PBE0-D3(BJ) predicts that the gas-phase reaction TaF5 + H2O → TaF4(OH) + HF (remark: not checked against measurements; the saddle lies below the separated products; the barrier from the reactants' complex may be much higher) has an enthalpy of activation, ΔH‡, at T = 298 K for a single step, with separated reactants as the zero of enthalpy of 2.3 kJ/mol and an activation entropy at 298 K and 1 bar for a single step, relative to separated reactants of -142 J/(mol K).
PBE0-D3(BJ) predicts that the gas-phase reaction Zr(N(CH3)2)3Cp → Zr(CH3NCH2)(N(CH3)2)Cp + HN(CH3)2 (remark: the same calculation in ωB97M-V missed its lab check on main-group barriers; the saddle lies below the separated products) has a ΔH‡(298 K), single step of 115.6 kJ/mol and an entropy change on activation at 298 K and 1 bar, one step of -20 J/(mol K).
ωB97M-V//ωB97X-D3(BJ) gives the gas-phase abstraction Pt(MeCp)(CH3)3 + CH3 → Pt(cyclo[C(CH2)CHCHCHCH])(CH3)3 + CH4 (remark: this method missed its lab check on activation energies) a doublet TS enthalpy relative to isolated reactants (T = 298 K) of 42.7 kJ/mol.
PBE0-D3(BJ)//ωB97X-D3(BJ) predicts that the gas-phase silylation WBr5 + SiH4 → W(SiH3)Br4 + HBr (remark: not checked against measurements; a structure keeps a stray imaginary mode; strong spin-orbit coupling is left out) has a doublet TS enthalpy relative to isolated reactants (T = 298 K) of 81.3 kJ/mol.
PBE0-D3(BJ) predicts that the gas-phase reaction SiH2Cl2 + H2O → SiH2Cl(OH) + HCl (remark: not checked against measurements; the barrier from the reactants' complex may be much higher) has an enthalpy of activation, ΔH‡, at T = 298 K for a single step, with separated reactants as the zero of enthalpy of 49.8 kJ/mol and an activation entropy at 298 K and 1 bar for a single step, relative to separated reactants of -147 J/(mol K).
RPBE//PBE0-D3(BJ) gives the gas-phase reaction Al(CH3CH(CH2)CH3)2(N(CH3)2) → AlH(CH3CH(CH2)CH3)(N(CH3)2) + CH3C(CH2)CH3 (remark: the same calculation in ωB97M-V missed its lab check on main-group barriers) a ΔH‡(298 K), single step of 120.6 kJ/mol.
PBE0-D3(BJ) gives the gas-phase reaction SnH3Et → SnH2 + C2H6 (remark: not checked against measurements) a one-step activation enthalpy at 298 K of 213.4 kJ/mol and a single-step entropy of the transition state relative to the reactants at 298 K and 1 bar of 9 J/(mol K).
r2SCAN-D4//PBE0-D3(BJ) predicts that the gas-phase reaction SiH3(NiPr2) + NH3 → SiH3(NH2) + HNiPr2 (remark: not checked against measurements; the barrier from the reactants' complex may be much higher) has an enthalpy of activation, ΔH‡, at T = 298 K for a single step, with separated reactants as the zero of enthalpy of 103.1 kJ/mol.
PW6B95-D3(BJ)//ωB97X-D3(BJ) gives the homogeneous gas-phase silylation step IrCl₃ + Si₂H₆ → Ir(SiH₃)Cl₂ + SiH₃Cl (remark: not checked against measurements; strong spin-orbit coupling is left out) a transition-state enthalpy relative to the separated reactants at 298 K for the triplet pathway of -53.6 kJ/mol.
r2SCAN-D4//PBE0-D3(BJ) gives the gas-phase reaction Al(CH3)ClI → AlCl + CH3I (remark: the same calculation in ωB97M-V missed its lab check on main-group barriers; the program warned about an electronic state) a ΔH‡(298 K), single step of 376.3 kJ/mol.
r2SCAN-D4//ωB97X-D3(BJ) predicts that the reaction of Ir(CH₂CHCH₂)(CO)₃ with HCOOH to form Ir(HCOO)(CO)₃ and CH₃CHCH₂ in the gas phase (remark: the same calculation in ωB97M-V missed its lab check on activation energies) has an enthalpy of the singlet transition state relative to the separated reactants at 298 K of 71.1 kJ/mol.
r2SCAN-D4//PBE0-D3(BJ) predicts that the gas-phase reaction SiPh(OMe)3 + HF → SiF(OMe)3 + C6H6 (remark: not checked against measurements; the barrier from the reactants' complex may be much higher) has an enthalpy of activation, ΔH‡, at T = 298 K for a single step, with separated reactants as the zero of enthalpy of 92.1 kJ/mol.